| formula | system | functional | remark | initial-state Ga 1s binding-energy shift (relative to its element's mean in the defect-free film) [eV] | initial-state Ga 1s binding-energy shift (relative to the same atom without the defect) [eV] |
|---|---|---|---|---|---|
| amorphous Ga-Zn oxide (Ga:Zn = 5:1) | Ga atom (bonded to 4 O; 2.43 Å from the defect) at interstitial H (charge +1; as a hydroxyl; nearest metals Ga at 2.4 Å, Ga at 2.4 Å, Ga at 2.4 Å, Ga at 2.5 Å and Ga at 2.9 Å) | DFT-r2SCAN | not checked against measurements; a learned potential made the glass; without the cell's charged background, about 0.2 eV higher per unit of positive charge; with the core hole its sign may differ | 0.05 | 0.04 |
| amorphous In-Ga-O with In:Ga = 1:5 | Ga atom (bonded to 5 O; 2.81 Å from the defect) at an O vacancy (charge +2; the missing O was bonded to 1 In and 2 Ga; nearest metals Ga at 2.2 Å, Ga at 2.4 Å, Ga at 2.8 Å, Ga at 2.8 Å and In at 2.9 Å) | DFT-r2SCAN | not checked against measurements; a learned potential made the glass; without the cell's charged background, about 0.2 eV higher per unit of positive charge; with the core hole its sign may differ | 0.08 | 0.15 |
| amorphous oxide with a metal composition of In:Ga:Zn = 2:1:1 | Ga atom (bonded to 5 O; 3.97 Å from the defect) at an O vacancy with one H 3.4 Å away (charge -1; as H on metal; the missing O was bonded to 3 In and 1 Zn; the metals nearest to the vacant site are Ga at 1.6 Å, In at 1.7 Å, In at 2.4 Å, Zn at 3.0 Å and In at 3.6 Å) | DFT-r2SCAN | not checked against measurements; a learned potential made the glass; metals trap two of the electrons, and in HSE06 such forms are almost never as stable as charge +1; without the cell's charged background, about 0.2 eV higher per unit of positive charge; with the core hole its sign may differ | 0.22 | 0.00 |
| amorphous oxide with a metal composition of In:Ga:Zn = 2:1:2 | Ga atom (bonded to 4 O; to 5 O without the defect; 2.86 Å from the defect) at interstitial H (charge +1; as a hydroxyl; nearest metals Zn at 2.3 Å, Ga at 2.5 Å, Zn at 2.5 Å, In at 2.7 Å and Ga at 2.9 Å) | DFT-r2SCAN | not checked against measurements; a learned potential made the glass; without the cell's charged background, about 0.2 eV higher per unit of positive charge; with the core hole its sign may differ | -0.08 | 0.03 |
| amorphous Ga-Zn-O with Ga:Zn = 1:5 | Ga atom (with a share of the trapped electrons; neighbours O at 1.86, 1.90 and 1.91 Å; nearest metal Zn at 2.40 Å; 1.45 Å from the defect) at an O vacancy (charge 0; the missing O was bonded to 1 Ga and 3 Zn; nearest metals Ga at 1.4 Å, Zn at 1.7 Å, Zn at 2.0 Å, Zn at 2.3 Å and Zn at 3.4 Å) | DFT-r2SCAN | not checked against measurements; a learned potential made the glass; with the core hole its sign may differ | -0.10 | 0.46 |
| amorphous In-Ga-O with In:Ga = 1:2 | Ga atom (bonded to 5 O; 3.97 Å from the defect) at an O vacancy (charge +2; the missing O was bonded to 3 Ga; nearest metals Ga at 1.8 Å, Ga at 2.1 Å, Ga at 2.8 Å, In at 3.1 Å and Ga at 3.5 Å) | DFT-r2SCAN | not checked against measurements; a learned potential made the glass; without the cell's charged background, about 0.2 eV higher per unit of positive charge; with the core hole its sign may differ | 0.12 | 0.28 |
| amorphous Ga-Zn-O with Ga:Zn = 2:1 | Ga atom (bonded to 4 O; 3.22 Å from the defect) at interstitial H (charge -1; as H on metal; nearest metals Ga at 1.6 Å, Zn at 1.8 Å, Ga at 3.0 Å, Ga at 3.1 Å and Ga at 3.2 Å) | DFT-r2SCAN | not checked against measurements; a learned potential made the glass; usually not the lowest form at this charge; includes a lasting rearrangement of the glass; without the cell's charged background, about 0.2 eV higher per unit of positive charge; with the core hole its sign may differ | 0.11 | 0.07 |
| amorphous oxide with a metal composition of In:Ga:Zn = 1:1:4 | Ga atom (bonded to 4 O; 2.56 Å from the defect) at interstitial H (charge -1; as a hydroxyl; nearest metals Ga at 2.4 Å, Ga at 2.6 Å, Ga at 2.6 Å, Zn at 2.7 Å and Zn at 2.8 Å) | DFT-r2SCAN | not checked against measurements; a learned potential made the glass; it may ionize in a larger cell; metals trap two of the electrons, and in HSE06 such forms are almost never as stable as charge +1; includes a lasting rearrangement of the glass; without the cell's charged background, about 0.2 eV higher per unit of positive charge; with the core hole its sign may differ | -0.04 | -0.09 |
| amorphous oxide with a metal composition of In:Ga:Zn = 1:4:1 | Ga atom (bonded to 5 O; 3.11 Å from the defect) at interstitial H (charge +1; as a hydroxyl; nearest metals Ga at 2.5 Å, Ga at 2.6 Å, Ga at 2.6 Å, Ga at 3.1 Å and Ga at 3.2 Å) | DFT-r2SCAN | not checked against measurements; a learned potential made the glass; without the cell's charged background, about 0.2 eV higher per unit of positive charge; with the core hole its sign may differ | 0.06 | 0.14 |
| amorphous In-Ga oxide (In:Ga = 2:1) | Ga atom (bonded to 5 O; 3.88 Å from the defect) at an O vacancy holding one H (charge +1; as H on metal; the missing O was bonded to 4 In; nearest metals In at 2.0 Å, In at 2.3 Å, In at 2.4 Å, In at 2.5 Å and In at 3.3 Å) | DFT-r2SCAN | not checked against measurements; a learned potential made the glass; includes a lasting rearrangement of the glass; without the cell's charged background, about 0.2 eV higher per unit of positive charge; with the core hole its sign may differ | 0.22 | -0.03 |
| a-Ga2O3 | Ga atom (bonded to 5 O; 3.53 Å from the defect) at interstitial H (charge +1; as a hydroxyl; nearest metals Ga at 2.5 Å, Ga at 2.5 Å, Ga at 2.7 Å, Ga at 2.9 Å and Ga at 3.1 Å) | DFT-r2SCAN | not checked against measurements; a learned potential made the glass; without the cell's charged background, about 0.2 eV higher per unit of positive charge; with the core hole its sign may differ | 0.33 | 0.15 |
| amorphous In-Ga-Zn oxide (In:Ga:Zn = 1:3:2) | Ga atom (bonded to 4 O; 1.57 Å from the defect) at an O vacancy (charge +2; the missing O was bonded to 2 Ga; nearest metals Ga at 1.6 Å, Ga at 2.7 Å, Zn at 2.8 Å, Ga at 3.1 Å and In at 3.5 Å) | DFT-r2SCAN | not checked against measurements; a learned potential made the glass; includes a lasting rearrangement of the glass; without the cell's charged background, about 0.2 eV higher per unit of positive charge; with the core hole its sign may differ | -0.04 | 0.32 |